Computed values

Ca3Ge2P4 (P21/c); r2SCAN; valence-band separation E_v1 − E_v2: 0.19 eV
LuBiO3 (C2/c); r2SCAN; valence-band separation E_v1 − E_v2: 0.00 eV
CsRbK2Sb2O5 (Cm); r2SCAN; valence-band separation E_v1 − E_v2: 0.33 eV
C10H18MgN12O6 (P-1); r2SCAN+rVV10; valence-band separation E_v1 − E_v2: 0.05 eV